Calculations on an O atom (bonded to 4 In; 3.18 Å from the defect) at an O vacancy holding one H (charge -1; as H on metal; the missing O was bonded to 2 In and 1 Ga; nearest metals In at 1.4 Å, In at 1.9 Å, Ga at 2.2 Å, In at 3.4 Å and In at 3.4 Å) in amorphous InGaO_x (In/Ga = 2/1) with r²SCAN (remark: not checked against measurements; a learned potential made the glass; metals trap two of the electrons, and in HSE06 such forms are almost never as stable as charge +1; without the cell's charged background, about 0.2 eV higher per unit of positive charge; with the core hole its sign may differ) yield an initial-state O 1s core-level shift (CLS) from the mean O binding energy in the defect-free film of -0.54 eV and an O 1s binding energy shift in the initial-state approximation, relative to the same atom without the defect of -0.35 eV.

With r²SCAN, we obtain for an O atom (bonded to 1 In and 2 Ga; 3.45 Å from the defect) at an O vacancy (charge 0; the missing O was bonded to 1 In, 1 Ga and 2 Zn; nearest metals Ga at 1.7 Å, In at 1.8 Å, Zn at 2.5 Å, Zn at 2.6 Å and Ga at 3.4 Å) in amorphous InGaZnO4 (cooled at 270 K/ps) (remark: not checked against measurements; a learned potential made the glass; with the core hole its sign may differ) an initial-state O 1s core-level shift (CLS) from the mean O binding energy in the defect-free film of 0.08 eV and an O 1s binding energy shift in the initial-state approximation, relative to the same atom without the defect of -0.21 eV.

With transition-state theory on HSE06-D3(BJ)//r²SCAN+rVV10, we obtain for the reaction CH3* + H* → CH4(g) (recombinative desorption) at the two atoms of one dimer (Ge-CH3 and Ge-H) on Ge(001)-(2×1) with no spectator adsorbates around the reaction site (A = 2.56 nm² per surface cell) (remark: r2SCAN+rVV10 missed its lab check on barriers) a common logarithm of the reaction rate constant over the barrier (s⁻¹) at T = 300 °C of -8.2, a common logarithm of the reaction rate constant over the barrier (s⁻¹) at T = 400 °C of -5.0 and a common logarithm of the reaction rate constant over the barrier (s⁻¹) at T = 500 °C of -2.6.

Calculations on a vacancy of Hf next to a vacancy of O in HfZrO4 (Pc) (polar orthorhombic phase, Hf and Zr in alternate (001) planes, charge -1, spin 1/2, on the O site with 2 Hf and 1 Zr at a mean 2.11 Å, about C1 symmetry, nucleus: Hf with 7 O at 2.06 to 2.25 Å, 3.82 Å from the atom with the most spin) with r²SCAN on HSE06 geometries (remark: this charge is never the stable one; the isotropic part lacks core polarization) yield a ¹⁷⁷Hf Fermi contact hyperfine interaction of -7.22 MHz and a dipolar ¹⁷⁷Hf hyperfine coupling constant T (A∥ = a_iso + 2T) of 1.28 MHz.

With LC-ωPBE-D3(BJ)/SMD//B3LYP-D4, we obtain for Nb–O bond cleavage in NbO(OH)2-ONbO(OH)2 (a cluster model of Nb2O5) by HF in aqueous solution (plus 3 explicit H2O, etchant conc. 1 M, route beginning with attachment of the incoming group to the metal) (remark: this method missed its lab check; the change with temperature is unreliable; a lower path may exist; the metal has fewer neighbors than in many solids, so may react far more easily than its film; the metal may hold too few waters; ωB97M-V's barriers on metals are below measured ones; forms with a further bridge, which can be much lower, were left out) a log10 of the per-bond transition state theory rate in s⁻¹ at 80 °C in 1 M etchant of 1.7.

With r²SCAN + SOC, we obtain for Ba5Ga5Sn (P-6m2) (r2SCAN-relaxed structure) a mean Fermi velocity vF of 4.74 ×10⁵ m/s.

Calculations on the etch step (*N)SiF3 + HF(g) + NH3(g) → *NH + NH3(g) + SiF4(g) (HF breaking the last Si-N back bond, with NH3 as the proton's relay; once the site has reacted with 2 HF; the site also has a dative bond to *NH2) on non-crystalline Si3N4 with surface concentrations [NH2] = 4.3 nm⁻² and [NH] = 4.3 nm⁻² (initial coordination shell of Si: three F at 1.61, 1.61 and 1.63 Å, two N at 1.73 and 2.15 Å, rupture of the 1.73 Å bond, supercell area 1.16 nm²) with r²SCAN+rVV10 (remark: not checked against measurements; its edge-sharing tetrahedra may be unusually reactive; one patch of a glass that a learned potential made; one site of one small amorphous model; the surface is metastable, as it has a lower form) yield an overall reaction energy (isolated reactants to isolated products) of -0.54 eV.

Calculations on AlH2(Me-amd) on Rh(111) (Me-amd: N,N'-dimethylacetamidinate) with detailed balance with unit sticking on rev-vdW-DF2 (remark: this method missed its lab check on binding energies; a bond is so stretched that an adsorbate may be little more than its pieces; some starts fell apart, so it may be short-lived) yield a log10(kd/s⁻¹) for desorption at 200 °C of -21.4, a log10(kd/s⁻¹) for desorption at 300 °C of -14.8 and a log10(kd/s⁻¹) for desorption at 400 °C of -10.2.

With PBE0-D3(BJ)//ωB97X-D3(BJ), we obtain for gaseous Zr(NH2) (name: amidozirconium) (remark: a ground state's spin is unsure) an electronic energy of the quartet relative to the doublet of -0.03 eV.

With r²SCAN-D4//ωB97X-D3(BJ), we obtain for the dissociation of an isolated BH(OH2) molecule into B(OH2) and H⁻ upon capture of a free electron (remark: not checked against measurements; a structure keeps a stray imaginary mode; the neutral has a lower form) a thermodynamic energy threshold E_thr at 0 K of 2.77 eV.

With r²SCAN+rVV10, we obtain for the etch step (*O)2SiF(OH) + HCl(g) → (*O)SiClF(OH) + *OH (HCl breaking the Si-O back bond) on hydroxylated low-quartz SiO2(0001) with 9.7 geminal Si-OH per nm² (surface area of 1.44 nm² per cell) (remark: the saddle covers only part of the step) a ZPE correction to Ea (from the adsorbed state) of 0.07 eV and a difference in zero-point vibrational energy between the transition state and the separated reactants of 0.13 eV.

Calculations on gaseous ScH (name: scandium monohydride) with B2GP-PLYP-D3(BJ)//ωB97X-D3(BJ) (remark: not checked against measurements) yield a first VDE of the corresponding monoanion of 0.78 eV.